Calculated properties

## trigonal La<sub>3</sub>Sc<sub>2</sub>GaTe<sub>9</sub> [P31m]
PET-MAD-S 1.6 (machine-learned potential) results
remark: doubtful: it includes the strain energy of another functional's geometry
mixing energy relative to LaScTe<sub>3</sub> and LaGaTe<sub>3</sub> in the P3m1 structure: -0.324 meV atom⁻¹